crystal; space group; system; method; largest atomic shift in the host crystal [angstrom]
trigonal Mg4GeSiO8; P3m1; neutral point defect V_O (site 2 of 4), 28 atoms/cell; DFT (PBEsol); 0.169